Computed values

## V3Ru–a-HfO2 interface
r²SCAN with HSE06 band edges results
remark: a learned potential made the glass; doubtful
p-SBH: 4.099 eV